Simulation summary

Within DFT (r2SCAN), the (112̄0) facet of rhombohedral RhCo₃Pt (R3m) (6.5 Å thick) is found to have an E_vac − EF of 4.61 eV.
The (010) facet of monoclinic La₆PtSe₅ (C2/m) (12.8 Å thick) was studied in PET-OMat-S (machine-learned potential), where its surface energy σ equals 0.72 J/m^2.